Calculated properties

[Au(C3H3O4)(OH)]⁻ = [Au(C3H2O4)(OH)]²⁻ + H⁺ (aqueous), ligand, in any protonation state: malonate by ωB97M-V/C-PCM//B3LYP-D4 with no outer waters and a literature proton hydration energy (remark: the same calculation in ωB97M-V/SMD missed its lab check) → acidity constant pK_a at 25 °C 11.7
reaction Ru(EtCp)(dmpd)* → Ru(EtCp)* + dmpd* on Ru(0001) precovered with 7.5 CO per nm², 1.59 nm² cell, dmpd: 2,4-dimethylpentadienyl by rev-vdW-DF2 (remark: the barrier may be too high, as the path starts above the reactants' lowest state; DFT didn't follow the whole path) → transition-state Ru–C bond length for the bond being broken 2.42 angstrom, ν‡ (magnitude of the imaginary frequency, fixed slab) 327 1/cm, net Bader charge of the adsorbate at the transition state 0.30 e, ZPE(TS) − ZPE(reactant state) -0.12 eV
Cu(acac)2-based thermal ALD of copper on copper (111) with CH3CH2OH as the reactant gas, doses: 10 Pa for 2 s then 100 Pa for 10 s, with 5 s purges, acac: acetylacetonate by a mean-field microkinetic model on RPBE//rev-vdW-DF2 (worse than guessing on published processes) (remark: this model missed its lab check; the precursor already loosens a ligand as it lands; the model has no sink for the precursor's carbon, so any that stays limits growth; no growth of Cu; that may be false, as this functional puts deposition too far uphill) → net areal density of Cu atoms added per cycle at 100 °C 0.00 atoms/nm², net areal density of Cu atoms added per cycle at 200 °C 0.00 atoms/nm², net areal density of Cu atoms added per cycle at 300 °C 0.00 atoms/nm², net areal density of Cu atoms added per cycle at 400 °C 0.00 atoms/nm²
antipolar orthorhombic (Pbca) Hf0.5Zr0.5O2 with Y on 6.25% of the cation sites and H on 3.12% of the anion sites, stress-free, one quasi-random Hf15Zr15Y2O62H2 cell by r2SCAN meta-GGA (remark: not checked against measurements) → total energy relative to the ferroelectric orthorhombic phase (Pca21) -9.1 meV per formula unit